First-principles data

At the r2SCAN+rVV10 level, the (102) surface of CdZn3Sn4N8 (P-4) shows a γ_surf of 1.9 J/m2.

At the r2SCAN level, the (0 0 1) face of Bi₂AlTi₇O₂ (I4/mmm, No. 139) shows a γ_surf of 0.5 J/m2.

According to r2SCAN, the (110) surface of Zr5Pt2In4 (Pnma) has a γ_surf of 1.7 J/m2.

According to r2SCAN, the (0 0 1) face of SnCuNaTe₂ (Pnma, No. 62) has a γ_surf of 0.2 J/m2.

At the r2SCAN level, the (1 1 0) face of Zn₄Pt₃Ni (I4/mmm, No. 139) (without spin polarization) shows a γ_surf of 1.7 J/m2.

According to PBEsol, the (0 0 1) face of PbGa₅La (P4/nmm, No. 129) has a γ_surf of 0.2 J/m2.

According to r2SCAN, the (1 1 2) face of Zn₁₁Sr (I4₁/amd, No. 141) has a γ_surf of 1.1 J/m2.

According to r2SCAN, the (210) surface of PdPbSn (Cmce) has a γ_surf of 0.6 J/m2.